Computed values

- Ag2 Ge1 P6 Si2 Sn1 in No. 1, P1 chemical order, 50% hetero-pairs: DFT (LDA) (remark: doubtful: it includes the strain energy of another functional's geometry) configurational energy relative to the ordered P1 structure containing 71% unlike pairs -1.044 meV per atom